Calculations on SiCl2CH3(ads) → CH3(ads) + SiCl2(ads) on ZrSi2(021) (Si termination, axis order c < a < b) with harmonic transition-state theory on RPBE//rev-vdW-DF2 yield a log10 of the forward rate constant in s⁻¹ at 200 °C of -6.5, a log10 of the forward rate constant in s⁻¹ at 300 °C of -3.2, a log10 of the forward rate constant in s⁻¹ at 400 °C of -0.9 and a log₁₀(k_−1/s⁻¹), reverse step, per site with θ = 1 for each reacting adsorbate, T = 300 °C of -5.3. Calculations on the dissociation of adsorbed CH3C(O)2CHC(CH2)O into adsorbed CH3C(O)2CC(CH2)O and H on Mo(111) with harmonic transition-state theory on r2SCAN+rVV10//rev-vdW-DF2 (remark: the same calculation in rev-vdW-DF2 missed its lab check on barriers) yield a log10 of the forward rate constant in s⁻¹ at 200 °C of 5.0, a log10 of the forward rate constant in s⁻¹ at 300 °C of 6.4, a log10 of the forward rate constant in s⁻¹ at 400 °C of 7.4 and a log₁₀(k_−1/s⁻¹), reverse step, per site with θ = 1 for each reacting adsorbate, T = 300 °C of 2.9. With harmonic transition-state theory on optB88-vdW//rev-vdW-DF2, we obtain for the H dissociation step SiHOC(CH3)(CHC(CH3)(O))(ad) → SiOC(CH3)(CHC(CH3)(O))(ad) + H(ad) on the Si-terminated IrSi(011) slab (bulk cell with b < a < c) (remark: the same calculation in rev-vdW-DF2 missed its lab check on barriers) a log10 of the forward rate constant in s⁻¹ at 200 °C of 5.0, a log10 of the forward rate constant in s⁻¹ at 300 °C of 6.4, a log10 of the forward rate constant in s⁻¹ at 400 °C of 7.5 and a log₁₀(k_−1/s⁻¹), reverse step, per site with θ = 1 for each reacting adsorbate, T = 300 °C of 10.3. With harmonic transition-state theory on rev-vdW-DF2, we obtain for HCOOH(ads) → CHOH(ads) + O(ads) on Ru(0001) at a CO precoverage of 9.8 nm⁻² (supercell area of 1.02 nm²) (remark: this method missed its lab check on clean surfaces' barriers) a log10 of the forward rate constant in s⁻¹ at 200 °C of -3.2, a log10 of the forward rate constant in s⁻¹ at 300 °C of -0.6, a log10 of the forward rate constant in s⁻¹ at 400 °C of 1.2 and a log₁₀(k_−1/s⁻¹), reverse step, per site with θ = 1 for each reacting adsorbate, T = 300 °C of 0.2. Calculations on the reaction SiH4* → SiH3* + H* on Si-terminated tetragonal MoSi2(112) precovered with 4.0 N(CH3)2 per nm² (supercell area of 1.24 nm²) with harmonic transition-state theory on r2SCAN+rVV10//rev-vdW-DF2 (remark: the same calculation in rev-vdW-DF2 missed its lab check on clean surfaces' barriers; the saddle has no imaginary mode on a rigid slab) yield a log10 of the forward rate constant in s⁻¹ at 200 °C of 1.7, a log10 of the forward rate constant in s⁻¹ at 300 °C of 3.2, a log10 of the forward rate constant in s⁻¹ at 400 °C of 4.3 and a log₁₀ of the reaction probability per gas-surface collision at 300 °C, without blocking by the layer of -8.6. With harmonic transition-state theory on optB88-vdW//rev-vdW-DF2, we obtain for the reaction iPr-dad* → 2 CH3CH(CH3)NCH* on Ni/Si-terminated NiSi(111) (iPr-dad: 1,4-diisopropyl-1,4-diazabutadiene) (remark: the same calculation in rev-vdW-DF2 missed its lab check on barriers; the surface itself rearranges; the barrier may be too low, as DFT didn't follow the whole path) a log10 of the forward rate constant in s⁻¹ at 200 °C of 7.8, a log10 of the forward rate constant in s⁻¹ at 300 °C of 8.9 and a log10 of the forward rate constant in s⁻¹ at 400 °C of 9.6. With harmonic transition-state theory on r2SCAN+rVV10//rev-vdW-DF2, we obtain for the splitting of surface-bound HCOOH into surface-bound HCOO and H on the rhodium (111) surface already carrying 1.9 cyclopentadienyl ligands per square nanometer (supercell area of 1.57 nm²) (remark: the same calculation in rev-vdW-DF2 missed its lab check on clean surfaces' barriers; an adsorbed state may be short-lived; the slab's lower magnetic state isn't used) a log10 of the forward rate constant in s⁻¹ at 200 °C of 12.4, a log10 of the forward rate constant in s⁻¹ at 300 °C of 12.5 and a log10 of the forward rate constant in s⁻¹ at 400 °C of 12.6. Calculations on the reaction Ta((CH3)3CN)(N(CH3)2)(NH)* → Ta((CH3)3CN)(N(CH3)2)* + NH* on N-terminated ε-TaN(10-11) with harmonic transition-state theory on rev-vdW-DF2 (remark: this method missed its lab check on barriers) yield a log10 of the forward rate constant in s⁻¹ at 200 °C of 2.2, a log10 of the forward rate constant in s⁻¹ at 300 °C of 4.0, a log10 of the forward rate constant in s⁻¹ at 400 °C of 5.3 and a log₁₀(k_−1/s⁻¹), reverse step, per site with θ = 1 for each reacting adsorbate, T = 300 °C of 5.8. Calculations on the reaction CHNH2* → CNH2* + H* on Co/Si-terminated CoSi(100) with harmonic transition-state theory on r2SCAN+rVV10//rev-vdW-DF2 (remark: the same calculation in rev-vdW-DF2 missed its lab check on barriers; the slab's lower magnetic state isn't used) yield a log10 of the forward rate constant in s⁻¹ at 200 °C of 4.6, a log10 of the forward rate constant in s⁻¹ at 300 °C of 6.2, a log10 of the forward rate constant in s⁻¹ at 400 °C of 7.4 and a log₁₀(k_−1/s⁻¹), reverse step, per site with θ = 1 for each reacting adsorbate, T = 300 °C of 11.3. Calculations on the reaction Al(C2H5)3* → Al(C2H5)2* + C2H5* on Al-terminated θ-CuAl2(001) precovered with 15.7 Al per nm² (supercell area of 1.46 nm²) with harmonic transition-state theory on RPBE//rev-vdW-DF2 (remark: the surface itself rearranges; no saddle, as the path falls straight to the products; may be too fast, as any rise to the separated fragments isn't counted) yield a log10 of the forward rate constant in s⁻¹ at 200 °C of 13.0, a log10 of the forward rate constant in s⁻¹ at 300 °C of 13.1, a log10 of the forward rate constant in s⁻¹ at 400 °C of 13.1 and a reactive sticking coefficient at 300 °C (log10) of -6.3. Calculations on the reaction CH3CH* → CH3C* + H* on Si-terminated CoSi2(111) with harmonic transition-state theory on rev-vdW-DF2 (remark: this method missed its lab check on barriers) yield a log10 of the forward rate constant in s⁻¹ at 200 °C of 0.3, a log10 of the forward rate constant in s⁻¹ at 300 °C of 2.7, a log10 of the forward rate constant in s⁻¹ at 400 °C of 4.3 and a log₁₀(k_−1/s⁻¹), reverse step, per site with θ = 1 for each reacting adsorbate, T = 300 °C of 6.9. With harmonic transition-state theory on r2SCAN+rVV10//rev-vdW-DF2, we obtain for scission of surface-bound CCCCC into surface-bound CCCC and a carbon adatom on the Al/Sc termination of Al3Sc(111) (remark: the same calculation in rev-vdW-DF2 missed its lab check on barriers) a log10 of the forward rate constant in s⁻¹ at 200 °C of -2.6, a log10 of the forward rate constant in s⁻¹ at 300 °C of 0.2 and a log10 of the forward rate constant in s⁻¹ at 400 °C of 2.1. With harmonic transition-state theory on RPBE//rev-vdW-DF2, we obtain for the reaction Al(CH3)(Cp)* → Al(CH3)* + (Cp)* on Al-terminated Al3Ta(110) (remark: the saddle has no imaginary mode on a rigid slab) a log10 of the forward rate constant in s⁻¹ at 200 °C of 10.5, a log10 of the forward rate constant in s⁻¹ at 300 °C of 10.9, a log10 of the forward rate constant in s⁻¹ at 400 °C of 11.2 and a log₁₀(k_−1/s⁻¹), reverse step, per site with θ = 1 for each reacting adsorbate, T = 300 °C of 9.0. Calculations on the Ir(CH2CHCH2)* + O* → Ir(CH2CCH2)* + OH* step on the (111) surface of Ir with harmonic transition-state theory on rev-vdW-DF2 (remark: this method missed its lab check on barriers) yield a log10 of the forward rate constant in site⁻¹ s⁻¹ at 200 °C and unit coverages of -4.5, a log10 of the forward rate constant in site⁻¹ s⁻¹ at 300 °C and unit coverages of -1.6, a log10 of the forward rate constant in site⁻¹ s⁻¹ at 400 °C and unit coverages of 0.5 and a log₁₀(k_−1/s⁻¹), reverse step, per site with θ = 1 for each reacting adsorbate, T = 300 °C of 4.2. With harmonic transition-state theory on rev-vdW-DF2, we obtain for the reaction HCO* → CH* + O* on Al/Rh-terminated RhAl(110) (remark: this method missed its lab check on barriers) a log10 of the forward rate constant in s⁻¹ at 200 °C of 1.9, a log10 of the forward rate constant in s⁻¹ at 300 °C of 3.8, a log10 of the forward rate constant in s⁻¹ at 400 °C of 5.1 and a log₁₀(k_−1/s⁻¹), reverse step, per site with θ = 1 for each reacting adsorbate, T = 300 °C of 2.0. Calculations on the reaction Si2H6* + F* → SiH3SiH2* + HF* on Si-terminated C54-TiSi2(111) with harmonic transition-state theory on optB88-vdW//rev-vdW-DF2 (remark: the same calculation in rev-vdW-DF2 missed its lab check on barriers) yield a log10 of the forward rate constant in site⁻¹ s⁻¹ at 200 °C and unit coverages of -5.0, a log10 of the forward rate constant in site⁻¹ s⁻¹ at 300 °C and unit coverages of -1.9, a log10 of the forward rate constant in site⁻¹ s⁻¹ at 400 °C and unit coverages of 0.3 and a log₁₀(k_−1/s⁻¹), reverse step, per site with θ = 1 for each reacting adsorbate, T = 300 °C of 5.3.